Pd at the Σ17 (530)[001] symmetric tilt grain boundary in bcc Mo (one solute atom per 0.87 nm²) was studied in DFT-PBEsol (remark: the same calculation in r2SCAN missed its lab check), where its segregation energy from a substitutional site in bulk Mo (negative if bound) (most stable site) equals -1.12 eV.